DFT results

We ran PBEsol (partly with r2SCAN force constants) + T-matrix and Boltzmann transport on a Ba$_\text{Ga}$ center in monoclinic Ga$_{2}$O$_{3}$ (tetrahedral Ga site, charge -1, no free-carrier scattering, 1e20 defects/cm³) (remark: the same calculation in r2SCAN missed its lab check on dopants that give free carriers) and found that its avg. phonon-defect scattering rate (ΔM only, f = 1.5 THz) is 0.60 ns⁻¹, its avg. phonon-defect scattering rate (ΔM only, f = 2 THz) is 3.3 ns⁻¹, its avg. phonon-defect scattering rate (ΔM only, f = 3 THz) is 43 ns⁻¹, its avg. phonon-defect scattering rate (ΔM only, f = 4 THz) is 29 ns⁻¹ and its avg. phonon-defect scattering rate (ΔM only, f = 6 THz) is 19 ns⁻¹.

We ran HSE06 (partly with r2SCAN force constants) + T-matrix and Boltzmann transport on a Be$_\text{Zn}$ center in GaInO$_{4}$Zn (R3m) (ordered model, neutral, 1e20 defects/cm³) (remark: the same calculation in r2SCAN missed its lab check; the real, disordered material conducts heat much less well) and found that its avg. phonon-defect scattering rate (ΔM only, f = 1.5 THz) is 0.31 ns⁻¹.

When a B$_\text{Se}$ center in SeZn (charge -1, 2 unpaired electrons, no free-carrier scattering, 1e20 defects/cm³) is calculated with HSE06 (partly with r2SCAN force constants) + T-matrix and Boltzmann transport (remark: the same calculation in r2SCAN missed its lab check on dopants that give free carriers; leaves out scattering by the defect's spin or reorientation; from a small supercell, whose images affect the defect strongly), the avg. phonon-defect scattering rate (ΔM only, f = 0.5 THz) is 0.019 ns⁻¹, the avg. phonon-defect scattering rate (ΔM only, f = 1 THz) is 0.33 ns⁻¹, the avg. phonon-defect scattering rate (ΔM only, f = 1.5 THz) is 1.8 ns⁻¹, the avg. phonon-defect scattering rate (ΔM only, f = 2 THz) is 8.1 ns⁻¹ and the avg. phonon-defect scattering rate (ΔM only, f = 3 THz) is 28 ns⁻¹.

When an I$_\text{Ge}$ center in Ge (charge +1, no free-carrier scattering, 1e20 defects/cm³) is calculated with r2SCAN + T-matrix and Boltzmann transport (remark: this method missed its lab check on dopants that give free carriers; rough, as its electronic state depends on the k-points; sensitive to a small gap between the defect's levels), the avg. phonon-defect scattering rate (ΔM only, f = 0.5 THz) is 0.0063 ns⁻¹, the avg. phonon-defect scattering rate (ΔM only, f = 1 THz) is 0.13 ns⁻¹, the avg. phonon-defect scattering rate (ΔM only, f = 1.5 THz) is 1.2 ns⁻¹, the avg. phonon-defect scattering rate (ΔM only, f = 2 THz) is 12 ns⁻¹, the avg. phonon-defect scattering rate (ΔM only, f = 3 THz) is 10 ns⁻¹ and the avg. phonon-defect scattering rate (ΔM only, f = 4 THz) is 3.6 ns⁻¹.

When a Li$_\text{C}$ center in 3C-CSi (charge +1, 2 unpaired electrons, Li relaxed off the site, like an interstitial beside a vacancy, no free-carrier scattering, 1e20 defects/cm³) is calculated with PBEsol (partly with r2SCAN force constants) + T-matrix and Boltzmann transport (remark: the same calculation in r2SCAN missed its lab check on dopants that give free carriers; leaves out scattering by the defect's spin or reorientation; from a small supercell, whose images affect the defect strongly; rough, as an atom is too loosely held to be harmonic; sensitive to a small gap between the defect's levels), the avg. phonon-defect scattering rate (ΔM only, f = 2 THz) is 0.0024 ns⁻¹, the avg. phonon-defect scattering rate (ΔM only, f = 3 THz) is 0.012 ns⁻¹, the avg. phonon-defect scattering rate (ΔM only, f = 4 THz) is 0.041 ns⁻¹, the avg. phonon-defect scattering rate (ΔM only, f = 6 THz) is 0.23 ns⁻¹, the avg. phonon-defect scattering rate (ΔM only, f = 8 THz) is 0.99 ns⁻¹ and the avg. phonon-defect scattering rate (ΔM only, f = 12 THz) is 1.2 ns⁻¹.